{"formula": "reaction Al(CH3CH(CH2)CH3)(MeCp)* → Al(CH3CH(CH2)CH3)* + (MeCp)* on Al/Sc-terminated Al3Sc(111)", "xc": "RPBE//rev-vdW-DF2", "remark": "this method puts whole depositions too far uphill", "reaction energy (each species adsorbed separately) [eV]": -0.91}
{"formula": "amorphous In-Ga-Zn oxide (In:Ga:Zn = 5:1:3)", "case": "O atom (neighbours Zn at 1.91 Å (which has 4 O), In at 2.00 Å (4 O), In at 2.02 Å (5 O)), defect-free, quenched sample 5, 1 eV broadening, energy scale calibrated to ZnO's measured peak", "xc": "r2SCAN with half a core hole", "remark": "not checked against measurements; a learned potential made the glass", "peak cross-section of the O K-edge absorption (1st of 3 peaks) [Mb]": 0.67, "peak cross-section of the O K-edge absorption (2nd of 3 peaks) [Mb]": 1.17, "peak cross-section of the O K-edge absorption (3rd of 3 peaks) [Mb]": 0.49}
{"formula": "diamond cubic Si", "sg": "Fd3̄m", "case": "Au_Si–Ge_Si complex, charge 0, spin 3/2, about C3v symmetry, nucleus: Au with 3 Si at 2.42 Å and 1 Ge at 2.52 Å, part of the defect and with the most spin", "xc": "HSE06 hybrid DFT", "remark": "transition-metal guests' couplings missed their lab check; the ground state is unsure; the orbital term is left out, and may be large", "principal ¹⁹⁷Au hyperfine value (smallest in size) [MHz]": -41.7, "principal ¹⁹⁷Au hyperfine value (middle in size) [MHz]": -41.7, "principal ¹⁹⁷Au hyperfine value (largest in size) [MHz]": -44.2, "core-polarization part of the isotropic ¹⁹⁷Au hyperfine coupling [MHz]": -4.28}
{"formula": "gaseous AlMe(OSiH3)", "case": "name: methyl(siloxo)aluminium", "xc": "binary-encounter-Bethe (BEB) theory on Hartree-Fock orbitals with an ωB97M-V threshold", "remark": "this method missed its lab check", "peak total electron-impact ionization cross section [Å²]": 11.4}
{"formula": "an O vacancy with added F near the interface of Al2O3 on As-terminated In0.5Ga0.5As(001)", "case": "1.8 Å into the amorphous Al2O3 from interface 1, the upper As-terminated (001) face of In0.5Ga0.5As against Al2O3", "xc": "r2SCAN meta-GGA", "remark": "one site in one model; the carrier is trapped on other atoms nearby; not checked against measurements", "binding energy (positive if bound) relative to a free F atom (charge +1 before and after) [eV]": 6.69}
{"formula": "Si₃H₈* → SiH₃SiHSiH₃* + H* on Ni-precovered, Si-terminated NiSi₂(111) (15.6 Ni/nm²)", "case": "slab cell with a surface area of 1.15 nm²", "xc": "r2SCAN+rVV10//rev-vdW-DF2", "remark": "the same calculation in rev-vdW-DF2 missed its lab check on clean surfaces' barriers; the barrier may be far too high, as the path may not begin at the reactant's lowest pose", "energy of the transition state relative to the gas-phase reactant [eV]": -3.32}
{"formula": "monolayer SiGeSeTe in the SnS structure (Si, Se above, Ge, Te below)", "case": "with the polar displacement along the diagonal, on its own relaxed lattice", "xc": "r2SCAN meta-GGA", "remark": "not checked against measurements; the gap closes away from the polar form, so it's sensitive to the k-mesh", "energy relative to the polar form [meV per 4-atom cell]": 104.35}
{"formula": "tetragonal perovskite PbTiO₃", "case": "P_O defect, 2c Wyckoff site, 2 Ti neighbors at an average of 1.97 Å, chemical potentials referenced to the elemental phases (Δμ_i = 0)", "xc": "r2SCAN with HSE06 band edges", "remark": "an unsure finite-size correction; not checked against measurements", "most stable charge with Fermi level in mid gap [e]": 5}
{"formula": "zincblende ZnSe", "sg": "F4̄3m", "case": "Li_Zn–V_Se complex, q = -1", "xc": "r2SCAN meta-GGA", "remark": "the vacancy's electrons may be shared out unevenly", "Bader charge of Zn (mean over 3 atoms 2.6 Å from the defect's centre) [e]": 0.53, "Bader charge of Se (mean over 3 atoms 3.1 Å from the defect's centre) [e]": -0.92, "Bader charge of Se (mean over 6 atoms 4.0 Å from the defect's centre) [e]": -0.81, "Bader charge of Zn (mean over 5 atoms 4.2 Å from the defect's centre) [e]": 0.79, "Bader charge of Se (mean over 3 atoms 5.0 Å from the defect's centre) [e]": -0.80}
{"formula": "cubic In₃AlAs₄", "sg": "P4̄3m", "case": "Re_Al defect, ordered phase of the alloy", "xc": "r2SCAN+rVV10 with HSE06 band edges", "remark": "spin-orbit coupling matters here, and is left out; less sure for a partly filled d or f shell", "transition level above valence band (+1/0) [eV]": 0.58, "transition level below conduction band (+1/0) [eV]": 0.46}
{"formula": "monoclinic HfO2", "sg": "P21/c", "case": "interstitial H next to interstitial O, net spin 1 μB at charge +2 and 0 μB at charge +1, in a metastable form at charge +2", "xc": "DD-r2SCAN", "remark": "the pair isn't bound at some charges; one charge is only metastable; the host also self-traps holes; such values missed their lab check", "vertical photoionization energy (hole release from charge +2) [eV]": 1.85}
{"formula": "zinc-blende GaAs", "sg": "F-43m", "case": "interstitial Rh, net spin 1 μB at charge 0 and 0 μB at charge -1", "xc": "HSE06 hybrid DFT", "transition level above valence band (0/-1) [eV]": 1.03, "transition level below conduction band (0/-1) [eV]": 0.33}
{"formula": "the reaction AlH2Cl* → AlH2* + Cl* on Al/Cu-terminated θ-CuAl2(101)", "xc": "RPBE//rev-vdW-DF2", "remark": "this method puts whole depositions too far uphill", "reaction energy (each species adsorbed separately) [eV]": 0.19}
{"formula": "sinoite (Si₂N₂O)", "case": "Co hopping between interstitial positions, path: the lowest for long-range travel along one line, charge 0", "xc": "r2SCAN meta-GGA", "remark": "a rival form or path lies close; the supercell may bias an open shell's anisotropy; not checked against measurements", "migration barrier at a hydrostatic volume change of -1.5% [eV]": 0.640, "migration barrier at a hydrostatic volume change of +1.5% [eV]": 0.635, "migration barrier at -2% biaxial strain in the (001) plane [eV]": 0.630, "migration barrier at +2% biaxial strain in the (001) plane [eV]": 0.644, "migration barrier at -1% strain under uniaxial stress along [100] [eV]": 0.639, "migration barrier at +1% strain under uniaxial stress along [100] [eV]": 0.614}
{"formula": "gaseous SiMe3(OMe)", "case": "name: methoxytrimethylsilane", "xc": "binary-encounter-Bethe (BEB) theory on G0W0 levels//ωB97X-D3(BJ)", "remark": "this method missed its lab check", "peak total electron-impact ionization cross section [Å²]": 17.6}
{"formula": "amorphous ternary oxide containing indium and gallium in a mole ratio of 1 to 2", "case": "O atom (bonded to 2 In and 1 Ga; 3.13 Å from the defect) at an O vacancy (charge +2; the missing O was bonded to 1 In and 2 Ga; nearest metals Ga at 1.8 Å, In at 2.1 Å, Ga at 2.6 Å, Ga at 3.2 Å and In at 3.3 Å)", "xc": "LAK on r2SCAN geometries", "remark": "such values missed their lab check; a learned potential made the glass; includes a lasting rearrangement of the glass", "quadrupole coupling C_Q of ¹⁷O [MHz]": 4.93}
{"formula": "hexagonal MoP", "sg": "P6̄m2", "case": "O hopping between interstitial positions, approximately isotropic, value for the fastest direction, H₂O and H₂ at 1 bar each, hypothetical dilute solid solution with no compound phases", "xc": "RPBE + harmonic transition-state theory on rescaled r2SCAN geometries and vibrations", "remark": "not checked against measurements", "log10 of the permeability in atoms/(m s) (100 °C)": -47.9, "log10 of the permeability in atoms/(m s) (400 °C)": -17.3, "log10 of the permeability in atoms/(m s) (800 °C)": -2.9}
{"formula": "amorphous multicomponent oxide with In, Ga and Zn cations in a mole ratio of 3:2:1", "case": "In atom (with a share of the trapped electrons; neighbours O at 2.17, 2.19, 2.19 and 2.36 Å; nearest metal In at 2.88 Å; 2.01 Å from the defect) at an O vacancy holding one H (charge -1; as H on metal; the missing O was bonded to 3 In; nearest metals In at 1.9 Å, In at 2.0 Å, In at 2.4 Å, In at 3.0 Å and Ga at 3.5 Å)", "xc": "LAK ΔSCF on r2SCAN geometries", "remark": "not checked against measurements; a learned potential made the glass; metals trap two of the electrons, and in HSE06 such forms are almost never as stable as charge +1; without the cell's charged background, about 0.2 eV higher per unit of positive charge", "core-level In 3d binding-energy shift (relative to its element's mean in the defect-free film) [eV]": -0.22}
{"formula": "m-HfO₂(001)/a-SiO₂ heterostructure", "case": "Hf atom (bonded to 5 O at 1.97 to 2.20 Å; 2.0 Å from the defect's centre; 1.8 Å into the monoclinic HfO2 from the interface) at an O vacancy (charge -2; 3.5 Å into the monoclinic HfO2 from the interface) in a stack", "xc": "PBEsol ΔSCF on HSE06 geometries", "remark": "atoms' shifts narrowly missed their lab check; one small model of the interface; the frozen core made Hf's shifts 21% too large in test molecules", "core-level Hf 4f binding-energy shift (relative to the mean line inside the monoclinic HfO2 without the defect) [eV]": -2.21, "initial-state part of the Hf 4f shift (relative to the mean line inside the monoclinic HfO2 without the defect) [eV]": -1.59, "final-state (screening) part of the Hf 4f shift (relative to the mean line inside the monoclinic HfO2 without the defect) [eV]": -0.62}
{"formula": "hexagonal Pd₂Si", "sg": "P6̄2m", "case": "vacancy-mediated Cd diffusion, occupying the Pd lattice site, associated with a missing Pd atom", "xc": "PBEsol on r2SCAN geometries", "remark": "not checked against measurements", "solute-vacancy binding energy (positive if they attract) [eV]": 0.10}
{"formula": "amorphous multicomponent oxide with In, Ga and Zn cations in a mole ratio of 5:1:6", "case": "Zn atom (bonded to 4 O; 3.08 Å from the defect) at interstitial H (charge +1; as a hydroxyl; nearest metals In at 2.6 Å, Zn at 2.7 Å, In at 2.8 Å, In at 2.8 Å and Ga at 2.9 Å)", "xc": "HSE06 on r2SCAN geometries", "remark": "such values missed their lab check; a learned potential made the glass", "quadrupole coupling C_Q of ⁶⁷Zn [MHz]": 9.1}
{"formula": "gaseous BBr2I", "case": "name: dibromoiodoborane", "xc": "binary-encounter-Bethe (BEB) theory on G0W0 levels//ωB97X-D3(BJ)", "remark": "this method missed its lab check", "peak total electron-impact ionization cross section [Å²]": 15.6}
{"formula": "(0001) surface of α-Al₂O₃, hydroxylated with 15.3 bridging OH per nm²", "case": "reaction O-Al(OMe)2* + H2O → O-Al(OH)(OMe)* + MeOH (co-reactant's ligand exchange; following O-H* + Al(OMe)3 → O-Al(OMe)2* + MeOH; the grafted Al is bonded to one O and two OH of the surface), A_cell = 1.37 nm²", "xc": "transition-state theory on HSE06-D3(BJ)//r2SCAN+rVV10", "remark": "r2SCAN+rVV10 missed its lab check on barriers; the products lie above the transition state", "log10 of the rate of crossing the barrier in s⁻¹ (from the gas at 1 Torr, per free site, 100 °C)": 5.0, "log10 of the rate of crossing the barrier in s⁻¹ (from the gas at 1 Torr, per free site, 200 °C)": 4.3, "log10 of the rate of crossing the barrier in s⁻¹ (from the gas at 1 Torr, per free site, 300 °C)": 3.9, "log10 of the rate of crossing the barrier in s⁻¹ (from the gas at 1 Torr, per free site, 400 °C)": 3.7, "log10 of the rate constant of crossing the barrier in s⁻¹ (from the adsorbed state, 100 °C)": 8.6, "log10 of the rate constant of crossing the barrier in s⁻¹ (from the adsorbed state, 200 °C)": 9.5}
{"formula": "hexagonal Ti", "sg": "P6₃/mmc", "case": "isolated 0.67 nm thick (101̄1) slab, 6 atomic layers, both surfaces Ti-terminated and cleaved 0.37 Å above the next layer, T = 300 K, transport along [112̄3̄]", "xc": "PBEsol on rescaled r2SCAN geometries", "remark": "not checked against measurements; functionals differ widely on its moments", "ballistic conductance per width (Fermi level shifted by -0.2 eV) [G₀/nm]": 3.71, "ballistic conductance per width (Fermi level shifted by -0.1 eV) [G₀/nm]": 2.88, "ballistic conductance per width (Fermi level shifted by +0.1 eV) [G₀/nm]": 3.50, "ballistic conductance per width (Fermi level shifted by +0.2 eV) [G₀/nm]": 3.52}
{"formula": "dissociation of adsorbed CH₃C(CH₂)N into CH₂C(CH₂)N* and H* on Al-terminated NiAl(100)", "xc": "rev-vdW-DF2", "remark": "this method missed its lab check", "activation barrier from the adsorbed reactant [eV]": 0.88}
{"formula": "bare Cu(111) surface", "case": "C atom (bonded to 3 H and O; one of 3 alike) of intact adsorbed Si(nPr)(OMe)3, at a coverage of 0.67/nm²", "xc": "r2SCAN ΔSCF on r2SCAN+rVV10 geometries", "remark": "not checked against measurements", "core-level C 1s binding-energy shift (relative to C bonded to 3 H and O in gaseous Si(nPr)(OMe)3, a mean over 3 such atoms, after adding the adsorbate-free surface's work function) [eV]": -0.72, "initial-state part of the C 1s shift (relative to C bonded to 3 H and O in gaseous Si(nPr)(OMe)3, a mean over 3 such atoms, after adding the adsorbate-free surface's work function) [eV]": 1.49, "final-state (screening) part of the C 1s shift (relative to C bonded to 3 H and O in gaseous Si(nPr)(OMe)3, a mean over 3 such atoms, after adding the adsorbate-free surface's work function) [eV]": -2.21}
{"formula": "rhombohedral YOF", "sg": "R-3m", "case": "Au on Y's site, in the growth that favours it most, with chemical potentials relative to the elements of 0 eV for Au and -8.27 eV for Y", "xc": "r2SCAN with HSE06 band edges", "remark": "an unsure finite-size correction; not checked against measurements", "formation energy with Fermi level at valence band top (charge -4) [eV]": 19.54}
{"formula": "bare Pd(111) surface", "case": "surface Pd atom (bonded to 9 Pd, and to F of the adsorbate; level with the adsorbate-free surface's top heavy atom; one of 3 alike) beside the adsorbed product of the step WF6 → WF5* + F*, at a coverage of 0.95/nm²", "xc": "r2SCAN+rVV10", "remark": "the product may have lower forms", "shortest bond length Pd-Pd [Å]": 2.68, "longest bond length Pd-Pd [Å]": 2.86, "bond length Pd-F (to the adsorbate) [Å]": 2.22}
{"formula": "thermal ALD of Ni2Si on Ni-terminated δ-Ni2Si(100) (axes b < a < c) from Ni(iPr-dad)2, then SiCl4, then H2", "case": "doses: 10 Pa for 2 s then 100 Pa for 10 s then 100 Pa for 10 s, with 5 s purges, iPr-dad: 1,4-diisopropyl-1,4-diazabutadiene", "xc": "a mean-field microkinetic model on rev-vdW-DF2 (worse than guessing on published processes)", "remark": "this model missed its lab check; growth from the precursor alone may be false; the model has no sink for the precursor's carbon, so any that stays limits growth; no growth of Ni2Si, with solid Si3N4 favoured; that may be false, as this functional puts deposition too far uphill; not yet steady", "net Ni growth per cycle (100 °C) [atoms/nm²]": 0.012, "net Si growth per cycle (100 °C) [atoms/nm²]": 0.0079}
{"formula": "Ta2C", "sg": "P-3m1", "case": "Zr migration by the vacancy mechanism, on Ta's site, paired with a vacancy of Ta", "xc": "PBEsol on r2SCAN geometries", "remark": "not checked against measurements; activation energies built on it missed their lab check", "migration barrier (within the (001) plane) [eV]": 3.55, "upper bound on the migration barrier (in all three dimensions) [eV]": 5.98, "top of the highest hop in which the guest moves (above the lowest guest-vacancy pair) [eV]": 3.52}
{"formula": "pristine Mo(110)", "case": "band of the C-H stretch of CH bonded to two C and Mo (2 modes per cell) at the reacting site after the step C5H5* → C5H4* + H* (earlier: Cp is adsorbed alone), 1.1 nm² per periodic cell", "xc": "r2SCAN+rVV10", "remark": "not checked against measurements; the product may have lower forms", "infrared intensity (per cell, field normal to the surface) [km/mol]": 0.0}
{"formula": "am-Ga₂O₃", "case": "Ga atom (bonded to 5 O; 3.82 Å from the defect) at interstitial H (charge -1; as a hydroxyl; nearest metals Ga at 2.4 Å, Ga at 2.4 Å, Ga at 2.5 Å, Ga at 3.0 Å and Ga at 3.2 Å)", "xc": "LAK on r2SCAN geometries", "remark": "such values missed their lab check; a learned potential made the glass; metals trap two of the electrons", "quadrupole coupling C_Q of ⁷¹Ga [MHz]": 21.9}